tetragonal Ti₄VIn₃ (#139) was studied in HSE, where its density of states within about 0.2 eV of the Fermi level equals 0.380 states/eV per atom.